interstitial H at the Σ9 (221)[1-10] symmetric tilt grain boundary in fluorite CoSi2, solute concentration at the boundary of 1 atom/1.27 nm²
functional: PBEsol
remark: not checked against measurements
ground-state-site segregation energy from an interstitial site in bulk CoSi2 (negative if energetically favourable): -0.67 eV

F_i at the CoSi2(111)/Ru(0001) CSL interface (Si-terminated CoSi2), A = 0.86 nm² per solute, coincidence lattice of 7:13 surface meshes, azimuthal rotation 5.2°, Ru strained by 2% and 2%
functional: PBEsol
remark: not checked against measurements; an idealized interface, with no sites tried inside the Ru
ground-state-site segregation energy from an interstitial site in bulk CoSi2 (negative if energetically favourable): -1.13 eV